Simulation summary

formula, case, functional, remark, a_iso(¹¹⁵In) [MHz], ¹¹⁵In A-tensor principal value (smallest by absolute value) [MHz], principal value of A(¹¹⁵In) with the second-largest magnitude [MHz], ¹¹⁵In hyperfine coupling tensor principal component (largest in magnitude) [MHz]
low-density non-crystalline InGaZnO₄ (mass density 5.53 g/cm³), "In atom (neighbours O at 2.08, 2.12, 2.15, 2.15, 2.30 and 2.40 Å; nearest metal In at 3.16 Å; 4.42 Å from the defect) at an O vacancy (charge +1; the missing O was bonded to 2 Ga and 3 Zn; nearest metals Ga at 1.6 Å, Zn at 2.3 Å, Zn at 2.4 Å, Ga at 2.4 Å and Zn at 2.4 Å)", r2SCAN, not checked against measurements; a learned potential made the glass; this method's Ga and In couplings were 30 to 70% too small in two measured radicals; the isotropic part lacks core polarization; this form is never the stable one in HSE06, 81.7, 78.8, 79.3, 87.0